formula	symmetry	system	functional	remark	result	measured
Co3SiAl2	P4/mmm	-	PET-OMat-S (machine-learned potential)	-	shear modulus (Hill average) 81.15 GPa; Young's modulus (Hill average) 212.3 GPa; elastic constant C11 259.6 GPa; elastic constant C12 146.7 GPa; elastic constant C13 159.3 GPa; elastic constant C33 216.0 GPa	-
monoclinic AgCuGa2S2Te2	C2, #5	-	HISS	-	hole mass (harmonic mean over directions) 0.311 m_e; shear modulus (Hill average) 25.33 GPa; Young's modulus (Hill average) 66.36 GPa; highest zone-centre vibration of the computed cell 337.7 cm⁻¹; Poisson's ratio (Hill average) 0.310; longitudinal speed of sound in a polycrystal 4.125 km/s	-
hexagonal TiAgSn	P63/mmc, #194	-	MACE-MPA-0 (machine-learned potential)	-	energy of formation -0.06 eV/atom	-
hexagonal AlIn2As3	P6322, #182	-	AM05	-	energy of formation -0.05 eV/atom	-
Cd2Hg2SSe3	P3m1	-	Stillinger-Weber (force field)	-	volume 27.2 Å³/atom	-
WMo	Fd-3m	-	r2SCAN	-	phonon-limited resistivity at 300 K 6.1 μΩ cm	-
hexagonal Cr2GaB	P63/mmc, #194	-	r2SCAN	-	volume 11.2 Å³/atom	-
monoclinic SiPtO4	P2/m, #10	-	PBEsol	-	energy of formation -1.59 eV/atom	-
monoclinic GaB3As2PSb	Cm, #8	-	r2SCAN	-	lowest optical phonon at the zone centre (negative if imaginary) 124.8 cm⁻¹	-
V3C4	Immm	on the lattice of V3B4	WC	-	calculated band gap 0.00 eV	-
In6BP4As3	R3m	-	r2SCAN	-	density 4.990 g/cm³; mean distance to the nearest neighbour 2.469 Å; lattice constant a 4.123 Å; lattice constant c 71.08 Å; mean distance from the B site to its 4 nearest neighbours 2.358 Å	-
cubic NiAlAs	F-43m, #216	-	PBEsol	-	lowest optical phonon at the zone centre (negative if imaginary) 203.2 cm⁻¹	-
monoclinic SiC (silicon carbide)	C2/m, #12	-	r2SCAN	-	mean distance from C to its 4 nearest neighbours 1.801 Å	-
tetragonal Co2AlGe	P4/mmm, #123	-	SevenNet-0 (machine-learned potential)	-	lowest optical phonon at the zone centre (negative if imaginary) 100.4 cm⁻¹	-
cubic VCr2	Fd-3m, #227	-	HSEsol	-	density of states within about 0.2 eV of the Fermi level 0.706 states/eV per atom	-
YNbN2	P63/mmc	+1.5% biaxial strain in the (0001) plane	HISS	-	calculated smallest direct gap 1.010 eV; energy relative to the unstrained cell 9.668 meV/atom; mean in-plane stress, positive in tension 8.481 GPa	-
Ta2MoCN2	Pm	-	HISS	-	calculated band gap 0.00 eV	-
orthorhombic AlGaO3	Cmc21, #36	-	HSE06+D3(BJ)	-	highest zone-centre vibration of the computed cell 823.0 cm⁻¹	-
tetragonal BaAg2GaGe	I-4m2, #119	-	PET-MAD-S 1.6 (machine-learned potential)	without LO-TO splitting	top optical phonon 154 cm-1	-
rhombohedral Al7As4Sb3	R3m, #160	-	PBEsol	-	energy of formation -0.26 eV/atom	-
TaRu4Al3	P4/mmm	-	LDA	-	calculated band gap 0.00 eV	-
monoclinic Y10PN	P2/m, #10	-	r2SCAN	-	density of states within about 0.4 eV of the Fermi level 1.183 states/eV per atom	-
half-Heusler LiMgAs	-	-	PBEsol	-	density 3.027 g/cm³; mean distance to the nearest neighbour 2.664 Å; lattice constant a 6.153 Å; mean distance from the As site to its 8 nearest neighbours 2.664 Å	a = 6.19 Å (C1_b)
rhombohedral barium titanate	-	P = 10 GPa	HSE06	-	calculated smallest direct gap 3.385 eV	BaTiO3 (tetragonal, P4mm) at ambient pressure: smallest direct gap = 3.13 eV (single crystal, 298 K, from k^2 extrapolation, optical absorption edge)